According to r2SCAN+rVV10, a single Nb adatom at a close-packed step of Ir(100) has a minimum Ir distance at the step's foot of 2.51 Å, a net Bader charge at the bottom of the step of 1.37 e and a Hirshfeld spin moment, absolute value, at the step's foot of 0.00 μB.